Computed values

[GGA-PBEsol] ScIn3Ga4O12 in C2/m, no. 12: shear modulus (Hill average) = 77.20 GPa, Young's modulus (Hill average) = 203.8 GPa, highest zone-centre vibration of the computed cell = 655.2 cm⁻¹, energy of mixing from InGaO3 and ScGaO3 in the P63/mmc structure = 8.915 meV/atom, Poisson's ratio (Hill average) = 0.320, longitudinal speed of sound in a polycrystal = 6.822 km/s
[r²SCAN] CuIn(10-10) surface in P6/mmm, no. 191, slab thickness = 6.1 Å (remark: doubtful): density of states within about 0.2 eV of the Fermi level = 0.417 states/eV per atom
[MS0] YCu4Ga6 in P-6m2, no. 187, Cd_Ga (12-fold site), 1 of 18 replaced (remark: doubtful: it includes the strain energy of another functional's geometry): substitution energy = 0.40 eV
[HLE17] K3NaFe2O8 in P-3m1, no. 164, Rh_Fe, 1 of 6 replaced (remark: doubtful): net spin moment of the cell = 7 μB, largest spin moment on one atom = 1.387 μB
[r²SCAN] SrAuF4 in I4/mcm, no. 140: density of states within about 0.4 eV of the Fermi level = 0.446 states/eV per atom
[HSE] Zr2CuS4 in I4_1/amd, no. 141, neutral v_Cu, 28-atom simulation cell, with respect to the elemental phases (remark: doubtful: it includes the strain energy of another functional's geometry): defect formation energy = -0.02 eV
[GGA-PBEsol] rock-salt ScS in Fm-3m, no. 225, Cu_Sc, 1 of 16 replaced (remark: doubtful): substitution energy = 2.85 eV
[HSE06+D3] SbAsTe3 in C2/m, no. 12: volume = 30.9 Å³ per atom
[r2SCAN+rVV10] A15 Nb3Si in Pm-3n, no. 223, Bi_Si, x_Bi = 25%: density of states within about 0.4 eV of the Fermi level = 0.962 states/eV per atom
[HSE] SiO2 in Ibam, no. 72, Cu_Si (site 1 of 2), 1 of 12 replaced: lattice constant a = 5.160 Å, lattice constant b = 11.08 Å, lattice constant c = 8.979 Å, mean distance from the doped site to its 4 nearest neighbours = 1.795 Å, change in volume per atom = 4.820 %
[GGA-PBEsol] BaSrTa2N2O4 in Cm, no. 8: onset of strong absorption (10 per μm) = 1.905 eV, reflectance at 589 nm = 26.49 %, refractive index at 589 nm = 2.982, extinction coefficient at 589 nm = 0.608, refractive index at 193 nm = 1.938, extinction coefficient at 193 nm = 1.067
[PBEsol+DMFT] Mo3VS6Se2 in P-6m2, no. 187, Ta_Mo (site 2 of 2), 1 of 9 replaced: largest lasting moment of a d shell in the paramagnet = 0.517 μB, largest instantaneous moment of a d shell = 1.838 μB
[r²SCAN] CoCrP2(110) surface in Pmc2_1, no. 26, slab thickness = 8.2 Å: mean distance to the nearest neighbour = 2.236 Å, distance between the film's outermost nuclei = 7.412 Å, shortest distance between two atoms = 2.148 Å
[MGGAC] CaPdPtGe2 in I-4m2, (100) surface, 6.4 Å film: work function = 4.00 eV
[revTPSS] AuTlS2 in P4/mbm, no. 127, Sn_Tl, 1 of 8 replaced (remark: doubtful: it includes the strain energy of another functional's geometry): substitution energy = 0.53 eV
[SOGGA] PtNb2S4Se2 in C2/m, no. 12 (remark: doubtful: it includes the strain energy of another functional's geometry): energy of formation = -0.85 eV per atom
[rev-vdW-DF2] InCoSb in F-43m, neutral In-on-Co antisite, 24-atom cell, from the pure elements (remark: doubtful: it includes the strain energy of another functional's geometry): defect formation energy = 1.72 eV
[GGA-PBEsol] Y6Sb5Se in C2/m, no. 12: bulk modulus = 68 GPa
[r2SCAN+rVV10] Sc4PtNi3 in R-3m, (11-20) surface, 6.7 Å film: work function = 3.74 eV
[GGA-PBEsol] Sc4P3Te in P6_3/mmc, no. 194, Se_P (site 1 of 2), 1 of 18 replaced: substitution energy = -0.58 eV
[TPSS] CsRb3OBr2 in Immm, no. 71 (remark: doubtful: it includes the strain energy of another functional's geometry): energy of formation = -1.47 eV per atom
[r2SCAN+D3(BJ)] 3R-LaCuO2, Na_La, 1 of 8 replaced: net spin moment of the cell = 2 μB, largest spin moment on one atom = 0.174 μB
[HSE] RuSn2 in I4/mcm, no. 140: density of states within about 0.4 eV of the Fermi level = 0.460 states/eV per atom
[HISS] Ba4Mg3Ag in P4/mmm, (110) surface, 14.8 Å film: computed band gap = 0.00 eV
[r²SCAN] In3Al2PSb4 in Cm, no. 8, Si_In (site 2 of 3), 1 of 9 replaced: lattice constant a = 14.56 Å, lattice constant b = 4.445 Å, lattice constant c = 10.72 Å, mean distance from the doped site to its 4 nearest neighbours = 2.631 Å, change in volume per atom = -1.058 %
[GGA-PBEsol] BaAl4Se7 in Pc, no. 7, neutral v_Se (site 4 of 7), 24-atom simulation cell, with respect to the elemental phases: defect formation energy = 2.65 eV
[r²SCAN] YRuZn2 in I4/mmm, no. 139, neutral v_Ru, 32-atom simulation cell: mean outward shift of the defect site's first shell of neighbours = 0.034 Å, largest shift of a host atom = 0.073 Å
[LDA] Ga2Al in P4/mmm, no. 123: density of states within about 0.2 eV of the Fermi level = 0.410 states/eV per atom, mean Fermi velocity = 11.09 10⁵ m/s
[HSE] Ba3MgO in Pm-3m, no. 221, Li_Mg, 1 of 8 replaced: density of states within about 0.4 eV of the Fermi level = 0.744 states/eV per atom
[HSE] U2W(100) surface in I4/mmm, no. 139, slab thickness = 8.5 Å: computed band gap = 0.00 eV
[GGA-PBEsol] Ga4N3As in Cm, no. 8: density of states within about 0.2 eV of the Fermi level = 0.081 states/eV per atom
[r²SCAN] TiCoPtAl in I-4m2, no. 119, neutral Ti_Al, 32-atom simulation cell, with respect to the elemental phases (remark: doubtful: the cells may be in different spin or electronic states, so their differences needn't come from the stated change): defect formation energy = 0.89 eV